According to r2SCAN with a full core hole, an O atom (neighbours Zn at 2.00 Å (which has 4 O), In at 2.10 Å (5 O), In at 2.11 Å (6 O), Zn at 2.13 Å (4 O); 2.59 Å from the defect) at an O vacancy (charge 0; the missing O was bonded to 2 In and 2 Zn; nearest metals In at 1.4 Å, Zn at 2.2 Å, Zn at 2.6 Å, Zn at 2.6 Å and In at 2.7 Å) in non-crystalline In–Ga–Zn oxide with [In]:[Ga]:[Zn] = 5:1:6 (convolved with a 1 eV broadening function, energies calibrated on the observed peak of ZnO) (remark: such values missed their lab check; a learned potential made the glass) has an O K-edge onset energy (σ = 0.25 Mb) of 531.47 eV, an O K-edge absorption centroid position in the 528–548 eV window of 538.72 eV, a X-ray absorption peak energy Ep (O K edge, 1st of 3 peaks) of 534.2 eV, a position of the 2nd of 3 oxygen K-edge absorption peaks of 539.2 eV and an O K-edge XANES peak position (peak 3 of 3) of 545.9 eV. At the ωB97M(2)//PBE0-D3(BJ) level, the gas-phase reaction NBr2 → NBr + Br (remark: not checked against measurements) shows a bond dissociation enthalpy (BDE) at 298 K of 152.0 kJ mol⁻¹. According to DFT-PBEsol, the band of the Si-H stretch of SiH2 bonded to two Si (2 modes per cell) at the reacting site after the step Si2H6(g) → Si2H5* + H* (at the two atoms of one dimer (bare Si and bare Si)) on clean Si0.75Ge0.25(001)-2×1 (2.4 nm² cell) (remark: not checked against measurements; the product may have lower forms) has an IR band intensity per simulation cell (electric field along the surface normal) of 35 km/mol. According to ωB97M-V//ωB97X-D3(BJ), gaseous BCl2(OH) (name: dichloro(hydroxy)borane) (remark: not checked against measurements; the ion is at best metastable) has an adiabatic EA of -0.35 eV and an anion VDE of 1.08 eV.